Calculations on the gas-phase abstraction Rh(C2H4)2(acac) + O → Rh(CH3C(O)CHC(CH2)O)(C2H4)2 + OH (acac: acetylacetonate) with ωB97M-V//ωB97X-D3(BJ) (remark: this method missed its lab check on transition metals' reaction enthalpies) yield a heat of reaction ΔH at 298 K of -34.0 kJ mol⁻¹, a Gibbs free energy of reaction at 100 °C and 1 bar of -43.5 kJ mol⁻¹, a Gibbs free energy of reaction at 200 °C and 1 bar of -46.6 kJ mol⁻¹, a Gibbs free energy of reaction at 300 °C and 1 bar of -49.8 kJ mol⁻¹ and a Gibbs free energy of reaction at 400 °C and 1 bar of -53.2 kJ mol⁻¹. With ωB97M-V//ωB97X-D3(BJ), we obtain for the bimolecular gas-phase exchange SnCl2 + Ga(CH3)3 → Sn(CH3)Cl + Ga(CH3)2Cl (remark: not checked against measurements) a heat of reaction ΔH at 298 K of 5.3 kJ mol⁻¹, a Gibbs free energy of reaction at 100 °C and 1 bar of 2.3 kJ mol⁻¹, a Gibbs free energy of reaction at 200 °C and 1 bar of 1.2 kJ mol⁻¹, a Gibbs free energy of reaction at 300 °C and 1 bar of 0.2 kJ mol⁻¹ and a Gibbs free energy of reaction at 400 °C and 1 bar of -0.9 kJ mol⁻¹. With PBE0-D3(BJ)//ωB97X-D3(BJ), we obtain for the gas-phase ligand exchange Mo((CH3)3CN)2(N(CH3)2)2 + SiH(CH3)3 → MoH((CH3)3CN)2(N(CH3)2) + Si(CH3)3(N(CH3)2) (remark: not checked against measurements) a heat of reaction ΔH at 298 K of 4.2 kJ mol⁻¹. Calculations on the gas-phase oxygen transfer Rh(Me-amd)(CO)2 + N2O → RhO(Me-amd)(CO)2 + N2 (Me-amd: N,N'-dimethylacetamidinate) with r2SCAN-D4//ωB97X-D3(BJ) (remark: the same calculation in ωB97M-V missed its lab check on transition metals' reaction enthalpies; a species has a lower, rearranged form) yield a heat of reaction ΔH at 298 K of 56.3 kJ mol⁻¹.